DFT results

The (010) surface plane of barium metaniobate (C2/m, monoclinic) (film 7.8 angstroms in thickness) was studied in PBEsol, where its EA equals 2.6 eV.

Within PBEsol, the (10$\bar{1}$0) surface plane of intermetallic Sc$_3$IrGa$_2$Al$_3$ (P$\bar{6}$2m, hexagonal) (film 23.0 angstroms in thickness) is found to have a calculated energy band gap of 0.0 eV.

The Sn$_{\mathrm{Ga}}$ defect in intermetallic YPd$_5$Ga (P4/mmm, tetragonal) (1/4 substitution) was studied in BLYP, where its density of states within about 0.4 eV of the Fermi energy equals 0.335 states/eV per atom.

Within r2SCAN, a neutral Li vacancy in LiGeBiTe3 (P3m1) (24-atom cell, from the pure elements) is found to have a ΔE$_f$ of 2.0 eV.

The (100) surface of BaRu2Ge2 (Fddd) (7.9 Å film) was studied in r2SCAN+SOC (remark: doubtful: it includes the strain energy of another functional's geometry), where its surface energy γ equals 1.4 J m-2.

intermetallic Ag$_6$InAu (Pmm2, orthorhombic) was studied in HSE06 (remark: doubtful: it includes the strain energy of another functional's geometry), where its formation energy referenced to the Pmmn phases of Ag$_3$In and Ag$_3$Au equals -2.013 meV/atom.

HfZr2Co4Si4 (Imm2) was studied in PBEsol, where its formation energy from the elements equals -0.9 eV atom⁻¹.

Iridium-site nickel in cubic Bi1 Ir1 Ti6 (No. 200) (1 in 4) was studied in HSE06, where its substitution energy E$_{sub}$ equals 2.2 eV.

A two-dimensional crystal of zirconium tin selenide ZrSnSe$_4$ (Cmc2$_1$, orthorhombic) (2-layer) was studied in LDA, where its conduction-band effective mass equals 0.48 mₑ.

Within PBEsol, the neutral V$_{\mathrm{In}}$ defect in intermetallic Mg$_2$TiRh$_4$In (P4/mmm, tetragonal) (32-atom simulation cell, with respect to the elemental phases) is found to have a ΔE$_f$ of 3.9 eV.

Within r2SCAN, the Re$_{\mathrm{Ti}}$ defect in hexagonal titanium diboride (1/8 substitution) is found to have a unit cell dimension a of 3.027 Å, a c-axis length of 3.204 Å, a mean dopant–neighbour distance over the 12 closest atoms of 2.380 Å and a per-atom volume change ΔV/V$_0$ of -0.432 %.

A (100) film of SrScIn (about 7 Å thick (on the ordered crystal's own axes), with Al for the outermost In) was studied in HSEsol, where its density of states within about 0.2 eV of the Fermi energy equals 0.656 states/eV per atom.

Tin-site vanadium (site 2 of 2) in tin(IV) sulfide (R$\bar{3}$m, rhombohedral) (1/12 substitution) was studied in r2SCAN+D3(BJ), where its substitution energy E$_{sub}$ equals -0.6 eV.

Within PET-OMat-S (machine-learned potential), In$_2$AlAs$_2$Sb (Cm, monoclinic) is found to have a VRH shear modulus G of 25.65 GPa, an aggregate Young's modulus Y (VRH) of 65.30 GPa, a Poisson's ratio (Voigt–Reuss–Hill average) of 0.273 and a Vickers hardness H$_V$ from an empirical formula of 3.873 GPa.

The (100) surface plane of CaBe2Ge2-type SrPd$_2$Sb$_2$ (film 9.3 angstroms in thickness) was studied in HSEsol, where its density of states within about 0.2 eV of the Fermi energy equals 0.354 states/eV per atom.

intermetallic PdFe$_4$Pt$_2$ (Cm, monoclinic) was studied in PBEsol, where its cell volume per atom equals 13 Å³ per atom.